DFT results

1. VPdNi2Ge2 in P4mm, at 5 GPa: r2SCAN meta-GGA ΔV/V0 -2.599 %
2. SrAgSeCl in P4/nmm: r2SCAN meta-GGA direction-averaged hole mass mh (harmonic mean) 0.745 m_e
3. AlB2-type HfB2 in P6/mmm, +2.25% biaxial strain in the (10-10) plane: r2SCAN meta-GGA c 3.559 Å, calculated density 10.79 g/cm^3, mean NN distance 2.041 Å, shortest Hf nearest-neighbour distance 2.532 Å, first-shell Hf bond distance (max.) 2.558 Å, strain perpendicular to the (10-10) plane -0.624 % [experiment: unstrained HfB2 (AlB2 type, P6/mmm): a = 3.142, c = 3.477 Å; unstrained HfB2 (P6/mmm): density 11.19 g/cm³]
4. Ti2Sn3S7Se3 in P3m1, -1.5% uniaxial strain along [11-20]: DFT-LDA (remark: doubtful: the gap is so narrow that the bands may be crossed or inverted) calculated minimum vertical band gap 0.200 eV
5. Y4Zr2CN5 in C2/m: r2SCAN meta-GGA calculated VBM–CBM gap 0.00 eV
6. beryllium sulfide BeS in P42/mnm: DFT-LDA calculated VBM–CBM gap 3.00 eV [experiment: BeS (F-43m): band gap 5.5 eV]
7. V2CO in R3m: DFT (PBEsol) mean ρ0 × λ over crystal directions 7.579 10⁻¹⁶ Ω m², basal-plane ρλ 6.657 10⁻¹⁶ Ω m², ρλ along the c-axis 10.48 10⁻¹⁶ Ω m², Poisson's ratio (Voigt–Reuss–Hill average) 0.289, longitudinal acoustic velocity (polycrystalline average) 8.016 km s⁻¹, S-wave velocity of the polycrystalline material 4.364 km s⁻¹
8. CdCuOS in P4/nmm: r2SCAN meta-GGA ΔHf -0.60 eV/atom